{"formula": "ZrHfSO", "sg": "P3m1", "case": "superlattice with a 1 + 1 repeat", "xc": "optB88-vdW", "volume [Å³ per atom]": 14.8}
{"formula": "GaInScN3", "sg": "Cm", "xc": "PBEsol", "remark": "doubtful: it includes the strain energy of another functional's geometry", "formation energy [eV per atom]": -0.78}
{"formula": "antiperovskite InTi3C", "sg": "Pm-3m", "xc": "PET-OMAD-S (machine-learned potential)", "volume [Å³ per atom]": 14.8}
{"formula": "MoVTe2Se2", "sg": "P3m1", "xc": "rev-vdW-DF2", "formation energy [eV per atom]": -0.48}
{"formula": "face-centered cubic Rh", "xc": "r²SCAN", "density of states within about 0.4 eV of the Fermi level [states/eV per atom]": 1.279}
{"formula": "Si3Sn", "sg": "P3m1", "xc": "MACE-MPA-0 (machine-learned potential)", "volume [Å³ per atom]": 24.0}
{"formula": "Sn2Ge2Se2TeS", "sg": "Pm", "case": "superlattice with a 1 + 1 repeat", "xc": "rVV10", "remark": "doubtful", "electron effective mass [electron masses]": 0.27}
{"formula": "CdTiCSe", "sg": "Pmm2", "xc": "PBE", "formation energy [eV per atom]": -0.10}
{"formula": "InSbSeTe2", "case": "isolated sheet", "xc": "LDA", "calculated band gap [eV]": 0.45}
{"formula": "Bi2SeTe2", "case": "isolated sheet", "xc": "PBE+D3(BJ)", "remark": "doubtful", "electron affinity [eV]": 4.71}
{"formula": "BiNa6P", "sg": "P-6m2", "case": "superlattice with a 3 + 3 repeat", "xc": "HSE06+D3(BJ)", "calculated band gap [eV]": 0.29}
{"formula": "BiNbLi2O6", "sg": "R32", "case": "superlattice with a 2 + 2 repeat", "xc": "SevenNet-0 (machine-learned potential)", "formation energy [eV per atom]": -1.84}